substitutional Cl on the S site in freestanding 2H-MoS2 monolayer by rev-vdW-DF2 (remark: such values missed their lab check) -> trap level Et − Ev (+1/0) 1.16 eV, trap depth Ec − Et (+1/0) 0.57 eV, (+1/0) charge transition level relative to the vacuum level -5.00 eV, trap level Et − Ev (0/-1) 1.99 eV, trap depth Ec − Et (0/-1) -0.26 eV, (0/-1) charge transition level relative to the vacuum level -4.17 eV
wurtzite AlN [P63mc], interstitial Cr by r2SCAN with HSE06 band edges (remark: a lower state may be missing; less sure for a partly filled d or f shell; the host's gap may be too narrow) -> trap level Et − Ev (+1/0) 4.35 eV, trap depth Ec − Et (+1/0) 1.25 eV
isolated F adatom on an unsupported 1T-ZrS2 monolayer by r2SCAN+rVV10+SOC (remark: depends on the cell's size; the same atoms are lower as another defect; one charge is never the lowest in HSE06 (negative U); such values missed their lab check) -> trap level Et − Ev (+1/0) -0.12 eV, trap depth Ec − Et (+1/0) 1.62 eV, (+1/0) charge transition level relative to the vacuum level -6.88 eV
zinc blende SiC, interstitial Ag by r2SCAN with HSE06 band edges + a hydrogenic model with r2SCAN's band mass (remark: a lower state may be missing; less sure for a partly filled d or f shell) -> trap level Et − Ev (+1/0) 2.19 eV, trap depth Ec − Et (+1/0) 0.04 eV
β-Ga2O3, substitutional Pt on the Ga site, energetically preferred configuration in each charge state by HSE (remark: not checked against measurements) -> trap level Et − Ev (+1/0) 3.53 eV, pressure dependence of the (+1/0) level above EV, d(ET − EV)/dP 21 meV/GPa, d[EC − ε(+1/0)]/dP 25 meV/GPa
wurtzite ZnO [P63mc], N on O's site next to interstitial H, in its lowest form at each charge by HSE (remark: not checked against measurements) -> trap level Et − Ev (+1/0) 0.34 eV, pressure dependence of the (+1/0) level above EV, d(ET − EV)/dP -39 meV/GPa, d[EC − ε(+1/0)]/dP 55 meV/GPa
sapphire (Al2O3), substitutional Ca on the Al site, energetically preferred configuration in each charge state by r²SCAN (remark: not checked against measurements) -> trap level Et − Ev (0/-1) 0.42 eV, pressure dependence of the (0/-1) level above EV, d(ET − EV)/dP 1 meV/GPa, d[EC − ε(0/-1)]/dP 49 meV/GPa
ferroelectric LiTaO3 [R3c], interstitial Ti by G₀W₀@r2SCAN + r2SCAN relaxation energies (remark: a lower state may be missing; the guest may have taken a host atom's site; less sure for a partly filled d or f shell; the host's gap is unsure; a doubtful quasiparticle; not converged with the cell's size; not checked against measurements) -> trap level Et − Ev (+1/0) 5.31 eV
diamond cubic Si [Fd-3m], H on Si's site by DD-RSH-CAM (remark: this method missed its lab check) -> trap level Et − Ev (0/-1) 0.76 eV, trap depth Ec − Et (0/-1) 0.33 eV; vs observed: Si (Fd-3m): defect level below the conduction band = 0.6 eV (for H, acceptor (0/-), isolated atomic hydrogen)
W_Si in free-standing monolayer WSi2N4 by r2SCAN+rVV10 (remark: an unsure charge correction; such values missed their lab check) -> trap level Et − Ev (-1/-2) 2.81 eV, trap depth Ec − Et (-1/-2) -0.57 eV, (-1/-2) charge transition level relative to the vacuum level -2.40 eV
alpha-quartz SiO2 [P3221], interstitial Zn by r2SCAN with HSE06 band edges (remark: a lower state may be missing; an unsure finite-size correction; a charge may not be stable; the host's gap may be too narrow) -> trap level Et − Ev (+2/+1) 4.58 eV, trap depth Ec − Et (+2/+1) 3.22 eV
isolated Ti adatom on an unsupported SnO monolayer by r2SCAN+rVV10 (remark: the same atoms are lower as another defect; one charge is never the lowest in HSE06 (negative U); such values missed their lab check) -> trap level Et − Ev (0/-1) 3.97 eV, trap depth Ec − Et (0/-1) -0.56 eV, (0/-1) charge transition level relative to the vacuum level -1.88 eV
hafnon (HfSiO4), missing Hf atom, spin state with total moment 1 μB for defect charge -1 and 0 μB for defect charge -2 by DD-r2SCAN (remark: one charge is never the lowest (negative U)) -> trap level Et − Ev (-1/-2) 2.39 eV, trap depth Ec − Et (-1/-2) 6.19 eV
alpha-Si3N4 [P31c], substitutional Bi on the Si site, Wyckoff position 6c, coordinated by 4 N at an average distance of 1.74 Å by G₀W₀@r2SCAN + r2SCAN relaxation energies (remark: spin-orbit coupling matters here, and is left out; an unsure finite-size correction; the host's gap may be too narrow; not converged with the cell's size; not checked against measurements) -> trap level Et − Ev (-1/-3) 5.81 eV
HfZrO4 [P2_1], substitutional La on the Zr site, alloy with an ordered atomic arrangement by DD-RSH-CAM (remark: less sure for a partly filled d or f shell; this method missed its lab check) -> trap level Et − Ev (0/-1) 1.45 eV, trap depth Ec − Et (0/-1) 5.29 eV
B-Ta2O5 [C2/c], interstitial Pt by DD-RSH-CAM (remark: not converged with the cell's size; a lower state may be missing; spin-orbit coupling matters here, and is left out; less sure for a partly filled d or f shell; an unsure finite-size correction; a charge may not be stable; the carriers may be the host's own; this method missed its lab check) -> trap level Et − Ev (+6/+5) 0.86 eV, trap depth Ec − Et (+6/+5) 4.79 eV
B4C [Cm], interstitial P by G₀W₀@r2SCAN + r2SCAN relaxation energies (remark: a lower state may be missing; an unsure finite-size correction; the host's gap may be too narrow; not converged with the cell's size; not checked against measurements) -> trap level Et − Ev (+3/+2) 0.49 eV
zircon (ZrSiO4), substitutional Ir on the Zr site by DD-RSH-CAM (remark: spin-orbit coupling matters here, and is left out; less sure for a partly filled d or f shell) -> trap level Et − Ev (+2/+1) 1.02 eV, trap depth Ec − Et (+2/+1) 6.96 eV, trap level Et − Ev (+1/0) 2.31 eV, trap depth Ec − Et (+1/0) 5.66 eV, trap level Et − Ev (0/-1) 3.25 eV, trap depth Ec − Et (0/-1) 4.73 eV
Mo_Se–V_Se complex with the vacancy across the layer in free-standing monolayer 2H-MoSe2 by r2SCAN+rVV10+SOC (remark: such values missed their lab check) -> trap level Et − Ev (+1/0) 0.13 eV, trap depth Ec − Et (+1/0) 1.33 eV, (+1/0) charge transition level relative to the vacuum level -5.35 eV, trap level Et − Ev (0/-1) 1.26 eV, trap depth Ec − Et (0/-1) 0.20 eV, (0/-1) charge transition level relative to the vacuum level -4.22 eV
one N atom replacing one O atom in amorphous In-Ga-Zn oxide (In:Ga:Zn atomic ratio 3:1:2), fourfold-coordinated O site, originally 1.85 Å from Ga, 2.02 and 2.05 Å from two Zn, 2.11 Å from In by r²SCAN (remark: a learned potential made the glass; not checked against measurements, and a related check on crystals missed; one site in one model; includes a lasting rearrangement of the glass) -> trap level Et − Ev (+1/-1) 0.82 eV
cristobalite-like GeSe2 [I-42d], substitutional Mo on the Ge site by HSE (remark: less sure for a partly filled d or f shell; a charge may not be stable; the host's gap may be too narrow) -> trap level Et − Ev (0/-1) 1.74 eV, trap depth Ec − Et (0/-1) 0.73 eV, trap level Et − Ev (-1/-2) 1.84 eV, trap depth Ec − Et (-1/-2) 0.64 eV
GaAs, substitutional P on the Ga site, spin state with total moment 0 μB for defect charge +2 and 1 μB for defect charge +1 by HSE -> trap level Et − Ev (+2/+1) 0.72 eV, trap depth Ec − Et (+2/+1) 0.63 eV
baddeleyite (ZrO2), substitutional Pt on the Zr site, energetically preferred configuration in each charge state by HSE (remark: not checked against measurements) -> trap level Et − Ev (0/-2) 2.93 eV, pressure dependence of the (0/-2) level above EV, d(ET − EV)/dP 18 meV/GPa, d[EC − ε(0/-2)]/dP -22 meV/GPa
O at an interstitial site in amorphous In-Zn oxide (In:Zn = 1:2 at. ratio), at a site where it rests at charge 0 as a peroxide ion, with O bonded to Zn at 1.99 Å, In at 2.13 Å, Zn at 2.45 Å, and O bonded to Zn at 2.08 Å, In at 2.30 Å, In at 2.31 Å by r²SCAN (remark: a learned potential made the glass; not checked against measurements, and a related check on crystals missed; one site in one model; includes a lasting rearrangement of the glass) -> trap level Et − Ev (0/-2) 0.32 eV